DFT results

tetragonal Al3NiRu2 (P4/mmm, tetragonal) / MACE-MPA-0 (machine-learned potential) / volume per atom: 13.1 Å³ per atom
Ga8As3Sb5 (P3m1) / PET-OMAD-S (machine-learned potential) / volume per atom: 26.3 Å³ per atom